Computed values

| Compound | Symmetry | Case | Method | Remark | Result |
|---|---|---|---|---|---|
| TaNb$_{2}$Se$_{3}$ | R32 | - | r2SCAN | - | density 9.415 g/cm³; mean distance to the nearest neighbour 2.635 Å; lattice constant a 5.943 Å; lattice constant c 10.44 Å; mean distance from Nb to its 6 nearest neighbours 2.638 Å; mean distance from Ta to its 6 nearest neighbours 2.635 Å |
| ordered LaAs$_{0.5}$Sb$_{0.5}$ | P4/mmm | (110) surface plane, 15.7 Å film | r2SCAN | - | surface energy 0.54 J/m2 |
| CaZnPH | P63mc | (11-20) surface, 9.9 Å film | HISS | - | ionization energy 4.79 eV |
| ULa$_{2}$O$_{6}$ | P$\bar{3}$m1 | (11$\bar{2}$0) surface plane, 5.9 Å film | HSE06 | - | ionization energy 6.29 eV |
| LaAuAlGa$_{5}$ | P4mm | - | PET-OMAD-S (machine-learned potential) | - | volume 19.5 Å³/atom |
| silicon disulfide (SiS$_{2}$) | - | thin (010)-oriented layer, about 12 Å thick, with Se for the outermost S | r2SCAN | - | electron affinity 3.92 eV |
| MoSTe | P3m1 | neutral molybdenum-on-tellurium antisite defect (site 1 of 3), 36-atom cell | r2SCAN+rVV10 | doubtful | net spin moment of the cell 2 μB; largest spin moment on one atom 1.102 μB |
| ZrTeS$_{4}$ | C2/m | 2D sheet, 1 layer | HSE06+D3 | - | electron affinity 4.53 eV |
| BaMg$_{2}$AgSi | I4mm | neutral silicon-on-silver antisite defect, 25-atom cell, from the pure elements | r2SCAN+SOC | doubtful: it includes the strain energy of another functional's geometry | defect formation energy -0.43 eV |
| Pt$_{2}$Ni$_{3}$CuAl$_{6}$ | Amm2 | - | LDA | - | density of states within about 0.4 eV of the Fermi level 0.318 states/eV per atom |
| copper(I) iodide (CuI) | P$\bar{3}$m1 | tellurium on the iodine site, 1 in 18 | B3LYP | - | net spin moment of the cell 1 μB; largest spin moment on one atom 0.276 μB |
| ordered In$_{0.8}$Al$_{0.2}$As$_{0.6}$Sb$_{0.4}$ | R3m | bismuth on the antimony site (next to 4 In), 1 in 8 | vdW-DF3-opt2 | doubtful: it includes the strain energy of another functional's geometry | substitution energy 0.41 eV |
| MgMnRhPt | F$\bar{4}$3m | - | PBEsol+SOC | - | density of states within about 0.2 eV of the Fermi level 0.495 states/eV per atom; largest spin moment on one atom 3.537 μB; largest orbital moment on one atom, in size 0.034 μB |
| ScAuOSe | P2$_{1}$ | neutral vacancy on the oxygen sublattice (site 1 of 2), 32-atom cell, from the pure elements | PBEsol | - | defect formation energy 5.75 eV |
| Zr2Ta3WC6 | P-3m1 | neutral O interstitial, 36-atom cell, from the pure elements | PBEsol | - | defect formation energy 1.36 eV |
| TaCoNiSi3 | R3m | Au substituting for Co, 1 in 4 | LDA | doubtful: the average over energy may be far from the value at the Fermi level itself, and can even change the other way | density of states within about 0.4 eV of the Fermi level 0.367 states/eV per atom |
| TiPt$_{2}$CuAl$_{2}$ | P2/m | - | PBEsol | - | volume 14.8 Å³/atom |
| Sr$_{5}$PtAg$_{2}$ | C2/c | cadmium on the silver site, 25% Cd | HISS | - | density of states within about 0.4 eV of the Fermi level 0.545 states/eV per atom |
| MgIr8 | - | (110) film, about 12 Å thick ({100} on the underlying cubic axes) | r2SCAN | - | work function 5.45 eV |
| CsNaMgO2 | C2/c | - | r2SCAN | - | energy of formation -1.96 eV/atom |
| B1 lead telluride | - | lithium on the lead site, 1 in 16 | PBEsol | - | substitution energy -0.33 eV |
| Ta$_{2}$TiC$_{3}$ | Pmmm | neutral vacancy on the carbon sublattice (site 1 of 4), 48-atom cell, from the pure elements | PBEsol | - | defect formation energy 0.72 eV |
| Sr$_{2}$Pd$_{3}$AuGa$_{4}$ | P$\bar{4}$m2 | - | MVS | - | density of states within about 0.4 eV of the Fermi level 0.483 states/eV per atom |
| Ti$_{2}$Nb$_{3}$CN$_{4}$ | P$\bar{6}$m2 | neutral vacancy on the titanium sublattice, 40-atom cell, from the pure elements | revTPSS | doubtful: it includes the strain energy of another functional's geometry | defect formation energy 3.92 eV |
| Ti$_{6}$Pb$_{2}$O | P$\bar{3}$m1 | bismuth on the lead site, 1 in 6 | PBEsol | - | density of states within about 0.4 eV of the Fermi level 1.039 states/eV per atom |
| Hg$_{2}$ZnS$_{2}$Se | Cm | - | r2SCAN | - | lattice constant a 13.62 Å; lattice constant b 4.091 Å; lattice constant c 11.81 Å |
| Sn3Se4 | R-3m | sheet, 1 layer | vdW-DF-cx | - | work function 5.13 eV |
| TiNiAl$_{2}$ | P3m1 | (11$\bar{2}$0) surface plane, 7.0 Å film | HISS | - | calculated band gap 0.00 eV |
| Pb$_{6}$CdTe$_{7}$ | I4/mmm | indium on the lead site (site 2 of 3), 1 in 12 | PET-OMat-S (machine-learned potential) | - | substitution energy 0.29 eV |
| Ta2NbWC2 | P3m1 | (11-20) surface, 7.7 Å film | r2SCAN+SOC | - | work function 3.69 eV |
| HfSn$_{3}$S$_{6}$Se$_{2}$ | C2/m | neutral sulfur-on-selenium antisite defect, 24-atom cell | HSE06 | - | calculated widest gap near the Fermi level 1.298 eV; calculated gap between filled and empty levels 1.298 eV |
| HfPt2Si2 | I4/mmm | (100) surface, 7.9 Å film | r2SCAN | - | density of states within about 0.2 eV of the Fermi level 0.428 states/eV per atom |